InCu3 (P-6m2, No. 187) was studied in DFT (r2SCAN), where its E_form equals 0.2 eV per atom.
Within DFT-PBEsol, Nb2Rh (I4/mcm) is found to have an E_form of -0.3 eV per atom.
Within PET-OMat-S (machine-learned potential), vanadium tetraphosphide (VP4) (C2/m, No. 12) is found to have an E_form of -0.3 eV per atom.
Within DFT-PBEsol, Cu4O3 (I41/amd) (remark: doubtful) is found to have an E_form of -0.5 eV per atom.
Sc2AlSiGe (Imm2, No. 44) was studied in PET-OMat-S (machine-learned potential), where its E_form equals -0.7 eV per atom.
Within MACE-MPA-0 (machine-learned potential), OsPd5 (Cmmm) is found to have an E_form of 0.2 eV per atom.
Within DFT (LDA), ordered MgS0.4Te0.6 (I-4m2, No. 119) (remark: doubtful: it includes the strain energy of another functional's geometry) is found to have an E_form of -1.1 eV per atom.
LiMgPtSb (F-43m, No. 216) was studied in PET-MAD-S 1.6 (machine-learned potential), where its E_form equals -0.7 eV per atom.
Within DFT (r2SCAN), Sc2Ga (I4/mmm, No. 139) is found to have an E_form of -0.5 eV per atom.
Within r²SCAN+D3(BJ), BaY (Cmmm, No. 65) is found to have an E_form of 0.3 eV per atom.
Within DFT (r2SCAN), BaAuNiGa (R3m, No. 160) is found to have an E_form of -0.4 eV per atom.
Within PET-OMat-S+D3(BJ) (machine-learned potential), Li2ZnScInSe4S (Cm) is found to have an E_form of -1.1 eV per atom.
Within rSCAN, HfSnS4 (Pnc2) is found to have an E_form of -1.0 eV per atom.
Ca3Al2Te6 (R3, No. 146) was studied in DFT (r2SCAN), where its E_form equals -1.1 eV per atom.
PtGeS2Se (C2/m, No. 12) was studied in rVV10, where its E_form equals -0.4 eV per atom.
CuGaC4N4 (P-43m, No. 215) was studied in PET-OMAD-S (machine-learned potential), where its E_form equals 0.4 eV per atom.
ScMgAu2 (P4/mmm, No. 123) was studied in PET-OMat-S (machine-learned potential), where its E_form equals -0.7 eV per atom.
Within r²SCAN+SOC, Ga3AlBSb5 (R3m, No. 160) (remark: doubtful: it includes the strain energy of another functional's geometry) is found to have an E_form of 0.0 eV per atom.
Within BEEF-vdW, Pd4SiGe (Imma) is found to have an E_form of -0.5 eV per atom.
Within DFT (LDA), Mn5Fe (Cmmm, No. 65) (remark: doubtful: it includes the strain energy of another functional's geometry) is found to have an E_form of 0.0 eV per atom.
Within PET-MAD-S 1.6 (machine-learned potential), Au2CuAg2Sn (R3m, No. 160) is found to have an E_form of 0.1 eV per atom.
Within DFT-PBEsol, MoNi2 (Fd-3m, No. 227) is found to have an E_form of 0.0 eV per atom.
AuAlSe2 (R-3m) was studied in PET-OMat-S+D3(BJ) (machine-learned potential), where its E_form equals -0.5 eV per atom.
Within DFT (LDA), CaCrMnP2 (I-4m2, No. 119) (remark: doubtful: it includes the strain energy of another functional's geometry) is found to have an E_form of -0.8 eV per atom.